Computed values

SrMn(PO4)2 (P-3, trigonal) by r2SCAN+U shifted to the HSE06 gap => onset of direct absorption at 1 per μm 3.56 eV, calculated onset above band gap 0.07 eV, onset of direct absorption at 10 per μm 3.59 eV, direct absorption at 589 nm 0.00 per μm, efficiency of an ideal solar cell 0.5 μm thick by direct absorption 1.0 %
TlPbInCl6 (P312, trigonal) by r2SCAN+rVV10 shifted to the HSE06 gap => onset of direct absorption at 1 per μm 4.16 eV, calculated onset above band gap 0.15 eV, onset of direct absorption at 10 per μm 4.52 eV, direct absorption at 589 nm 0.00 per μm, efficiency of an ideal solar cell 0.5 μm thick by direct absorption 0.0 %
Rb4NiF6 (R-3c, rhombohedral) by r2SCAN+U shifted to the HSE06 gap => onset of direct absorption at 1 per μm 7.27 eV, calculated onset above band gap 1.22 eV, onset of direct absorption at 10 per μm 7.46 eV, direct absorption at 589 nm 0.00 per μm, efficiency of an ideal solar cell 0.5 μm thick by direct absorption 0.0 %
Cs2La2Ti3O10 (Fmm2, orthorhombic) by r2SCAN shifted to the HSE06 gap => onset of direct absorption at 1 per μm 4.12 eV, calculated onset above band gap 0.58 eV, onset of direct absorption at 10 per μm 4.78 eV, direct absorption at 589 nm 0.00 per μm, efficiency of an ideal solar cell 0.5 μm thick by direct absorption 0.1 %
NaNF (P2_1/c, monoclinic) by r2SCAN shifted to the HSE06 gap => onset of direct absorption at 1 per μm 6.57 eV, calculated onset above band gap 0.27 eV, onset of direct absorption at 10 per μm 6.86 eV, direct absorption at 589 nm 0.00 per μm, efficiency of an ideal solar cell 0.5 μm thick by direct absorption 0.0 %
Bi7Ti4TaO21 (C2) by r2SCAN shifted to the HSE06 gap+SOC => onset of direct absorption at 1 per μm 4.03 eV, calculated onset above band gap 0.36 eV, onset of direct absorption at 10 per μm 4.38 eV, direct absorption at 589 nm 0.00 per μm, efficiency of an ideal solar cell 0.5 μm thick by direct absorption 0.0 %
Cs2SrCuCl6 (I4/mmm) by r2SCAN+rVV10 shifted to the HSE06 gap => onset of direct absorption at 1 per μm 2.96 eV, calculated onset above band gap 0.03 eV, onset of direct absorption at 10 per μm 3.44 eV, direct absorption at 589 nm 0.00 per μm, efficiency of an ideal solar cell 0.5 μm thick by direct absorption 2.5 %
Ac(SO4)F (C2/m) by r2SCAN shifted to the HSE06 gap => onset of direct absorption at 1 per μm 8.34 eV, calculated onset above band gap 0.81 eV, onset of direct absorption at 10 per μm 8.60 eV, direct absorption at 589 nm 0.00 per μm, efficiency of an ideal solar cell 0.5 μm thick by direct absorption 0.0 %